{"formula": "zinc-blende GaAs", "sg": "F-43m", "case": "W on Ga's site, charge +1, 2 unpaired electrons, no free-carrier scattering", "xc": "HSE06 (partly with r²SCAN force constants) + T-matrix and Boltzmann transport", "remark": "the same calculation in r2SCAN missed its lab check on dopants that give free carriers; the defect's scattering is probably a little low; leaves out scattering by the defect's spin or reorientation", "defect concentration at which κ_latt(300 K) is 10% below its defect-free value [cm^-3]": 1e+19, "defect concentration at which κ_latt(300 K) is 50% below its defect-free value [cm^-3]": 1.5e+20}
{"formula": "rutile tin dioxide", "case": "substitutional nitrogen on the oxygen site (N_O), uncharged defect with 1 unpaired spin, mean over directions", "xc": "PBEsol (partly with r²SCAN force constants) + T-matrix and Boltzmann transport", "remark": "the same calculation in r2SCAN missed its lab check; leaves out scattering by the defect's spin or reorientation", "defect concentration at which κ_latt(300 K) is 10% below its defect-free value [cm^-3]": 2.6e+20}
{"formula": "w-indium nitride", "case": "substitutional magnesium on the indium site (Mg_In), defects of charge -1, no scattering by free electrons or holes, mean over crystal directions", "xc": "r²SCAN + T-matrix and Boltzmann transport", "remark": "this method missed its lab check on dopants that give free carriers; the defect's scattering is probably a little low", "defect concentration at which κ_latt(300 K) is 10% below its defect-free value [cm^-3]": 7.9e+18, "defect concentration at which κ_latt(300 K) is 50% below its defect-free value [cm^-3]": 1.5e+20}
{"formula": "cubic aluminum antimonide", "case": "substitutional silicon on the antimony site (Si_Sb), defect charge -1, carrier-phonon scattering not included", "xc": "r²SCAN + T-matrix and Boltzmann transport", "remark": "this method missed its lab check on dopants that give free carriers; the defect's scattering is probably a little low", "defect concentration at which κ_latt(300 K) is 10% below its defect-free value [cm^-3]": 5.1e+18, "defect concentration at which κ_latt(300 K) is 50% below its defect-free value [cm^-3]": 1.1e+20}